Crystal  Symmetry  System  experiment  Method  Remark  Result
MnIr2Se4  C2/m  -  -  r2SCAN  -  shear modulus G 43 GPa; Young's modulus 109 GPa
Al9Co2Ba  P6/mmm  (11-20) surface plane, NSP calculation  -  r2SCAN  -  surface energy per unit area 1.51 J m⁻²
Zn2CdO3  Cmc21  -  -  r2SCAN+D3  -  phonon frequency with the largest IR intensity 382 cm-1; integrated intensity of the strongest infrared band 966 km/mol per formula unit; volume-normalised total infrared band strength 41.02 km/mol per Å³; ratio of strongest-line to total infrared intensity (I_max/I_tot) 30 %; maximum phonon frequency ω_max at the Gamma point (no NAC) 546 cm-1
VCrSr2O6  Fm-3m  -  -  r2SCAN+U  without LO-TO splitting  ω_max(Γ) 788 cm-1
ScInS2  R-3m  -  -  HSE06  -  mean atomic volume 22.8 Å3/atom
pseudobrookite Ti2MgO5  -  -  -  HSE06, on the structure from r2SCAN  -  high-frequency dielectric constant (HSE06) 4.30
TcYB2  Pnma  -  -  r2SCAN  -  B0 192 GPa
Sn3Ti3Sc2  P63/mcm  -  -  r2SCAN  -  shear modulus G 51 GPa; Young's modulus 128 GPa
Zn4Al2Te5  I41/amd  (101) surface  -  r2SCAN+rVV10  -  work function 3.70 eV
La3BiFe4O12  R3  -  -  r2SCAN+U  -  B0 159 GPa
LuBeCrO4  Pnma  temperature: 300  -  Boltzmann equation in PET-OMat, on a structure that the potential relaxed and DFT didn't  without scattering by spins  direction-averaged lattice thermal conductivity at 300 K from the phonon BTE with a machine-learning interatomic potential 14.62 W/m·K; largest principal value of the lattice thermal conductivity tensor at 300 K (machine learning interatomic potential, phonon BTE) 18.33 W/m·K; κL along the lowest-κ direction at 300 K (MLIP, BTE) 10.60 W/m·K; MLIP-based Boltzmann-transport lattice thermal conductivity anisotropy (highest/lowest direction) at 300 K 1.73; average isotopically pure lattice thermal conductivity at 300 K (BTE, machine-learning potential) 14.67 W/m·K; MLIP lattice thermal conductivity in the a direction at 300 K from the phonon BTE 14.91 W/m·K
Co  Fm-3m  (111) surface  Co (fcc, Fm-3m): work function 5 eV  r2SCAN  -  work function 5.10 eV
Ti2Zr2LaBa3N8  Cm  -  -  r2SCAN  -  net magnetization 0.00 μB/atom
MoNOF7  P-1  -  -  r2SCAN+rVV10  -  density 3.45 g/cm^3; ΔE vs. competing phases -23 meV/atom; E_coh 4.05 eV per atom
PdPtHg2  I4/mmm  -  -  phonons alone in r2SCAN, at 300 K  -  electron λ_mfp (300 K, r2SCAN) 30.5 nm
SrWO4  P21/c  (110) surface  -  r2SCAN  perhaps lowered by a distortion  surface energy per unit area 0.38 J m⁻²